Calculated properties

* Cd2V2O7 (Fd-3m), (210) surface: r2SCAN+U (remark: perhaps lowered by a distortion) surface energy σ 0.9 J m-2
* Mo16Ta18BaAs4 (P4/mmm): r2SCAN+rVV10 WF of the most easily formed facet in its most stable termination 2.07 eV
* Ba5P3 (Cmcm): r2SCAN+rVV10 theoretical electronic band gap 0.0 eV
* KCuSe (P63/mmc): HSE magnetic moment 0.0 μ_B/atom
* AlTaZr6C8 (Fm-3m): r²SCAN magnetic moment 0.0 μ_B/atom
* Ir2BaO6 (R3): r²SCAN maximum local magnetic moment 0.47 μB, μ_0M 0.00 T, abs(P(E_F)) 0.00 %, E(lowest non-FM order) − E(FM) -19 meV per magnetic atom
* Ni3Ge2 (Cmcm): r²SCAN enthalpy of formation -0.2 eV per atom
* Ca3TeSeS (P3m1): HSE theoretical electronic band gap 2.2 eV